1. CdHg2Te4Zn (P-4m2), -1% equibiaxial strain in (110): GAM volume per atom 36.9 A^3/atom
2. ordered Rb0.75K0.25I (Cmmm): LDA volume per atom 42.7 A^3/atom
3. AlHf4 (I4/m): r²SCAN (remark: doubtful) ab-plane electron-phonon resistivity at 300 K 100.9 μΩ cm, phonon-induced electrical resistivity in the c direction at 300 K 116.4 μΩ cm, electron-phonon coupling constant λ 1.032, mean free path le of conduction electrons at 300 K 1.453 nm
4. Cs2O6RuSr (Fm-3m): HSEsol calculated band gap Eg 1.46 eV
5. Al2ScZr3 (P-4m2): MACE-MPA-0 (machine-learned potential) heat of formation -0.21 eV atom⁻¹
6. Ca3PbF8 (Pm-3m), +1.6% biaxial strain in the (001) plane, other dimensions held: HSE06 calculated band gap Eg 6.43 eV
7. Ca2CuPt3 (R-3m): HSE06 volume per atom 18.2 A^3/atom
8. YAlOSe2 (P4/nmm): r²SCAN heat of formation -2.13 eV atom⁻¹
9. Bi2O8SrZr (C2/m): HSE06 bulk modulus 148 GPa
10. BaCaFP (P4/nmm): PBEsol volume per atom 24.9 A^3/atom
11. AuCuTa (P-6m2): PBEsol volume per atom 15.1 A^3/atom
12. Ag2S2SnTe (Imm2): TASK (remark: doubtful) hole effective mass (harmonic mean over directions) 0.312 m_e
13. CaMg2Te3 (Immm): TASK calculated band gap Eg 2.85 eV
14. AuTa4 (I4/m), +2% (110) biaxial strain, out-of-plane dimension fixed: HISS calculated band gap Eg 0.00 eV
15. Ge7Si3 (R3m): HSE06 calculated smallest direct gap 1.235 eV, hole effective mass (harmonic mean over directions) 0.135 m_e
16. SSeSi (Ima2), +1% equibiaxial strain in (010): HSE06+D3 calculated band gap Eg 3.50 eV
17. Hf2AgCu (P4/mmm): HSE06 calculated band gap Eg 0.00 eV
18. F2OSe (Pca21), pressurized to 2 GPa: GW (G0W0@r²SCAN) calculated band gap Eg 6.46 eV
19. Ag2CO3 (P21/m): PBEsol calculated band gap Eg 0.47 eV [observed: band gap = 2.5 eV (monoclinic)]
20. Fe3N2 (I4/mmm), -0.75% strain applied along the [100] axis: r²SCAN (remark: not the ground state; doubtful: the cells may be in different spin or electronic states, so their differences needn't come from the stated change) mean density of states in a window of roughly ±0.4 eV centred on EF 0.719 states/eV per atom, maximum phonon frequency at Γ (simulation cell) 613.6 cm-1, maximum atom-resolved spin moment 2.951 μ_B, E_strain -7.268 meV/atom, uniaxial tensile stress (negative in compression) -0.851 GPa
21. Ti2CrN (P-3m1): HSE06 volume per atom 13.1 A^3/atom
22. MnPt5 (Cmmm), -2% equibiaxial strain in (010): r²SCAN longest Mn–X distance (X = first-shell neighbor) 2.798 angstrom, lattice strain perpendicular to the (010) planes 2.461 %
23. AgOSc (P4/nmm): r²SCAN lowest Γ-point phonon frequency excluding acoustic modes (imaginary reported as negative) 53.18 cm-1
24. GaH5K2 (P4/mmm): PBEsol+D3(BJ) heat of formation -0.17 eV atom⁻¹
25. hexagonal GePd2: r²SCAN heat of formation -0.53 eV atom⁻¹
26. AgAlF6InTl (F-43m): LAK (remark: doubtful) hole effective mass (harmonic mean over directions) 1.854 m_e
27. Mg3ZnS4 (Cmmm): PBEsol heat of formation -1.24 eV atom⁻¹
28. Mg2SnS3O (Cm): r²SCAN+D3(BJ) (remark: doubtful) εs 10.1
29. As2Sb2S3Te3 (R-3m): r²SCAN+D3(BJ) calculated band gap Eg 0.00 eV
30. BaBrS (Immm): r²SCAN heat of formation -2.16 eV atom⁻¹
31. nine-layer rhombohedral BaO3Ru, +0.8% strain applied along the [0001] axis: PBEsol lowest Γ-point phonon frequency excluding acoustic modes (imaginary reported as negative) 53.99 cm-1
32. Mg2Zn2STe3 (Pmm2), +2% uniaxial strain along [100]: PBEsol (remark: without LO-TO splitting) top zone-centre optical mode 336 cm-1